Computed values

Formula & Case & Theory & Remark & Solution energy (taking up rock-salt MgO and giving off wurtzite ZnO) [eV per Mg] \\
\hline
7-cation-layer free-standing (0001) slab of hexagonal wurtzite ZnO (P63mc) & 2×2 cell, 2 OH⁻ on the positive face and 2 H⁺ on the negative face, 1 Mg substituting Zn per 36 Å² cell, dopants in the middle layers & LDA on r2SCAN+rVV10 geometries & not checked against measurements & 0.259 \\